LaYGa2Zn2 intermetallic (P-3m1) by PBEsol → density 6.593 g/cm³, mean distance to the nearest neighbour 2.735 Å, lattice constant a 4.388 Å, lattice constant c 7.521 Å, mean distance from the Zn site to its 3 nearest neighbours 2.535 Å
OsSi4As4 (P1) by r2SCAN → static permittivity 17.1
Fe2Co intermetallic (P-3m1), biaxially strained by +1.5% in the (0001) plane by r2SCAN → volume 11.7 Å³/atom
CaLa2SiN (P4/mmm) by HSE06 → volume 24.0 Å³/atom